Calculated properties

Compound & Symmetry & Functional & Result \\
\hline
rubidium hydrogen selenate & P1 & r²SCAN & O 2p orbital occupancy per atom 4.9; mean energy of the filled oxygen 2p states measured from the valence band edge -1.94 eV \\
ScCoIrAl & F-43m & r²SCAN & Sc 3d orbital occupancy per atom 2.0; scandium 3d band centre (filled states only, Fermi level at zero) -2.92 eV; Co 3d orbital occupancy per atom 7.9; cobalt 3d band centre (filled states only, Fermi level at zero) -2.10 eV; Ir 5d orbital occupancy per atom 8.1; iridium 5d band centre (filled states only, Fermi level at zero) -3.37 eV \\